{"formula": "beta-HGaO2", "sg": "Pmn21", "case": "Ge substituting for Ga, 1 in 8", "xc": "DFT (PBEsol)", "substitution energy E_sub [eV]": 2.43}
{"formula": "InGa₃Se₃S", "sg": "P3m1", "case": "arsenic substitutional on selenium (AsSe) (site 1 of 3), 1 in 12", "xc": "PET-OMat-S+D3(BJ) (machine-learned potential)", "substitution energy E_sub [eV]": 1.39}
{"formula": "Sn₃PtS₆Se₂", "sg": "P1", "case": "chlorine substitutional on selenium (ClSe) (next to 1 Pt and 2 Sn), 1 in 4", "xc": "SevenNet-l3i5+D3(BJ) (machine-learned potential)", "substitution energy E_sub [eV]": -0.81}
{"formula": "CuAl₂", "sg": "I4/mmm", "case": "silver substitutional on copper (AgCu), 1 in 9", "xc": "PBE+D3(BJ)", "substitution energy E_sub [eV]": 0.49}
{"formula": "Ti2ReRu", "sg": "Fm-3m", "case": "V substituting for Re, 1 in 8", "xc": "DFT (PBE)", "substitution energy E_sub [eV]": 0.66}
{"formula": "Al4TeSe2S", "sg": "P3m1", "case": "Cl substituting for Se (site 1 of 2), 1 in 8", "xc": "MACE-MPA-0+D3(BJ) (machine-learned potential)", "substitution energy E_sub [eV]": -0.08}
{"formula": "Si3GeO8", "sg": "P1", "case": "Ga substituting for Si (site 1 of 3), 1 in 6", "xc": "r2SCAN meta-GGA", "remark": "doubtful: it includes the strain energy of another functional's geometry", "substitution energy E_sub [eV]": 6.10}
{"formula": "SnGeO4", "sg": "Cmmm", "case": "In substituting for Ge, 1 in 4", "xc": "PET-OMat-S (machine-learned potential)", "substitution energy E_sub [eV]": 1.91}
{"formula": "TiZrCN", "sg": "R3m", "case": "boron substitutional on carbon (BC), 1 in 7", "xc": "DFT (PBEsol)", "substitution energy E_sub [eV]": 0.96}
{"formula": "NbWSe₄", "sg": "P6̄m2", "case": "indium substitutional on tungsten (InW), 1 in 4", "xc": "r2SCAN meta-GGA", "remark": "doubtful: it includes the strain energy of another functional's geometry", "substitution energy E_sub [eV]": 3.42}
{"formula": "willemite-II Si₃N₄", "sg": "I4̄3d", "case": "germanium substitutional on silicon (GeSi), 1 in 12", "xc": "PET-OMat-S (machine-learned potential)", "substitution energy E_sub [eV]": 2.39}
{"formula": "α-CdSO₄", "case": "silver substitutional on cadmium (AgCd), 1 in 4", "xc": "PBE+D3", "remark": "doubtful: it includes the strain energy of another functional's geometry", "substitution energy E_sub [eV]": 2.85}